1. Ti6CoNi5 (C2/m): r²SCAN enthalpy of formation -0.36 eV atom⁻¹